First-principles data

Calculations on β-quartz GeO$_2$ (P6$_2$22) with G0W0@r2SCAN (with r2SCAN's spin-orbit coupling added) yield a calculated min. direct gap (G0W0, incl. SOC) of 6.88 eV and a calculated difference between the direct and fundamental band gaps (G0W0+SOC) of 0.07 eV.
Calculations on tetragonal KBiF4 (P4/mmm, No. 123) with G0W0@r2SCAN (with r2SCAN's spin-orbit coupling added) yield a calculated min. direct gap (G0W0, incl. SOC) of 7.45 eV and a calculated difference between the direct and fundamental band gaps (G0W0+SOC) of 1.47 eV.
With G0W0@r2SCAN, we obtain for AlOF (Pnma) a calculated min. direct gap (G0W0, incl. SOC) of 9.40 eV and a calculated difference between the direct and fundamental band gaps (G0W0+SOC) of 0.00 eV.
Calculations on tetragonal TlInSe$_2$ (I4/mcm) with G0W0@r2SCAN (with r2SCAN's spin-orbit coupling added) yield a calculated min. direct gap (G0W0, incl. SOC) of 1.45 eV and a calculated difference between the direct and fundamental band gaps (G0W0+SOC) of 0.00 eV.
With G0W0@r2SCAN, we obtain for Ca$_6$N$_3$ClF$_2$ (P$\bar{3}$m1) a calculated min. direct gap (G0W0, incl. SOC) of 3.65 eV and a calculated difference between the direct and fundamental band gaps (G0W0+SOC) of 0.00 eV.